Compound  Space group  Method  Remark  Result
Ti₆Mo₂Cu₃Ni  I4mm  HSEsol  -  density of states N(E) averaged over approximately E_F ± 0.4 eV 0.770 states/eV per atom
Ba₂MgInZn₂Ga₄  C222  OFR2  -  density of states N(E) averaged over approximately E_F ± 0.4 eV 0.382 states/eV per atom; BaMgZnGa₂–BaInZnGa₂ mixing energy (I4̄m2 endmembers as reference) -11.86 meV per atom
Hf₂Ti₃VIn₂C₂  Fmmm  HSE06  -  density of states N(E) averaged over approximately E_F ± 0.4 eV 0.493 states/eV per atom; ω_max(Γ) of the simulation cell 665.1 cm^-1
VAg₄  C2/m  r2SCAN  -  density of states N(E) averaged over approximately E_F ± 0.4 eV 0.466 states/eV per atom; modulus of rigidity (Hill average) 38.73 GPa; VRH Young's modulus 103.4 GPa; ω_max(Γ) of the simulation cell 194.4 cm^-1; maximum site-projected spin moment 2.735 Bohr magnetons; Poisson's ratio from the Hill-averaged bulk and shear moduli 0.335
LaNiGe₃  I4mm  r2SCAN  doubtful  density of states N(E) averaged over approximately E_F ± 0.4 eV 0.254 states/eV per atom
SrAgGa3  Fmm2  HISS  -  density of states N(E) averaged over approximately E_F ± 0.4 eV 0.296 states/eV per atom
Hf₂SiAsTe₂  P4̄m2  rVV10  -  density of states N(E) averaged over approximately E_F ± 0.4 eV 0.255 states/eV per atom
InMnSn  P4/nmm  BEEF-vdW  -  density of states N(E) averaged over approximately E_F ± 0.4 eV 0.594 states/eV per atom; spin polarisation of the electronic states near the Fermi level -31.54 %; maximum site-projected spin moment 3.479 Bohr magnetons